r²SCAN+rVV10 gives chalcopyrite CdSnAs2 in I-42d, #122 (temperature: 600) (remark: without scattering by electrons) a phonon thermal conductivity κ_ph in the direction where it is highest, from the Boltzmann equation with r2SCAN at 600 K of 3.33 W m-1 K-1, a κ_L (avg., isotopically pure, 600 K, r2SCAN-BTE) of 3.32 W m-1 K-1, a lattice thermal conductivity κ_a at 600 K from r2SCAN BTE calculations of 3.30 W m-1 K-1, a b-axis κ_l at T = 600 K obtained by solving the BTE with the r²SCAN functional of 3.30 W m-1 K-1 and a c-axis lattice thermal conductivity at 600 K from the Boltzmann transport equation with r2SCAN of 3.33 W m-1 K-1.
r2SCAN gives MgCdSn2As4 in I-4, #82 (temperature: 600) a phonon thermal conductivity κ_ph in the direction where it is highest, from the Boltzmann equation with r2SCAN at 600 K of 3.80 W m-1 K-1, a κ_L (avg., isotopically pure, 600 K, r2SCAN-BTE) of 3.79 W m-1 K-1, a fractional four-phonon contribution to the inverse lifetime of heat-carrying phonons at 600 K from Boltzmann transport theory at the r2SCAN level of 21.9 %, a phonon MFP at 50% of cumulative κ_L at 600 K from the Boltzmann transport equation with r2SCAN of 110.5 nm, a lattice thermal conductivity κ_a at 600 K from r2SCAN BTE calculations of 3.80 W m-1 K-1 and a b-axis κ_l at T = 600 K obtained by solving the BTE with the r²SCAN functional of 3.80 W m-1 K-1.